Q: What does transition-state theory on optB88-vdW//r2SCAN+rVV10 (no better than guessing on published processes) give for the initial uptake of trichloro(cyclopentadienyl)hafnium with no inhibitor on bare W(110) surface relative to amorphous SiO₂ with 4.1 OH nm⁻² (p_precursor = 10 Pa) (remark: r2SCAN+rVV10 missed its lab check on sticking probabilities; first steps on ideal surfaces, not a film's selectivity; one patch of a glass that a learned potential made; the slab has a lower form; this approach missed its lab check on selectivity; uptake on SiO2 may be too low; uptake on W(110) may be too high)?
A: The log10 of the uptake rate on W(110) over that on SiO2 (150 °C) is 0.2, the log10 of the uptake rate on W(110) over that on SiO2 (250 °C) is 1.0 and the log10 of the uptake rate on W(110) over that on SiO2 (350 °C) is 1.8.